We ran r2SCAN meta-GGA on an O vacancy with added NH near the interface of SiO2 on Si0.5Ge0.5(001) strained to Si (0.3 Å into the Si0.5Ge0.5 from interface 1) (remark: one site in one model; this method missed its lab check) and found that its N-H bond length (charge state 0) is 1.016 Å, its harmonic N-H stretch wavenumber (charge state 0) is 3501 cm-1, its anharmonic N-H stretch wavenumber (charge state 0) is 3358 cm-1, its harmonic N-D stretch wavenumber (charge state 0) is 2558 cm-1 and its anharmonic N-D stretch wavenumber (charge state 0) is 2481 cm-1.
When an N dangling bond (backed by two Si) with added H near the interface of Si3N4 on the polar faces of GaN (1.8 Å into the amorphous Si3N4 from interface 2, the N face, (000-1), of GaN against Si3N4) is calculated with r2SCAN meta-GGA (remark: one site in one model; this method missed its lab check), the N-H bond length (charge state 0) is 1.028 Å, the harmonic N-H stretch wavenumber (charge state 0) is 3339 cm-1, the anharmonic N-H stretch wavenumber (charge state 0) is 3176 cm-1, the harmonic N-D stretch wavenumber (charge state 0) is 2440 cm-1 and the anharmonic N-D stretch wavenumber (charge state 0) is 2353 cm-1.
We ran r2SCAN meta-GGA on a V_N–H pair near the Si3N4/Al0.25Ga0.75N heterointerface on the polar faces (1.4 Å into the amorphous Si3N4 from interface 2, the N face, (000-1), of Al0.25Ga0.75N against Si3N4) (remark: one site in one model; the passivant doesn't stay bonded at the defect; its depth differs with its charge; this method missed its lab check) and found that its N-H bond length (charge state +2) is 1.028 Å, its harmonic N-H stretch wavenumber (charge state +2) is 3325 cm-1, its anharmonic N-H stretch wavenumber (charge state +2) is 3155 cm-1, its harmonic N-D stretch wavenumber (charge state +2) is 2430 cm-1 and its anharmonic N-D stretch wavenumber (charge state +2) is 2338 cm-1.